Computed values

formula	functional	remark	adsorption energy from the free atom (negative if bound) [eV]
copper adatom on cobalt (10-10)	RPBE	the same calculation in r2SCAN+rVV10 missed its lab check on metal adatoms	-2.822
tungsten adatom on iridium (100)	DFT (PBEsol)	the same calculation in r2SCAN+rVV10 missed its lab check on metal adatoms	-8.659